Computed values

ScYLa₂ (R3m) was studied in DFT (PBEsol), where its atomic volume equals 30 Å^3/atom.

Within Stillinger-Weber (force field), ordered Cd₀.₅Hg₀.₅S₀.₅Se₀.₂₅Te₀.₂₅ (Amm2) is found to have an atomic volume of 28 Å^3/atom.